## MgPo (F-43m)
HSE06 hybrid DFT results
electron band mass: 0.11 m_0

## AsOF (P2₁), biaxially strained by +1% in the (010) plane
PBEsol+D3(BJ) results
electron band mass: 1.14 m_0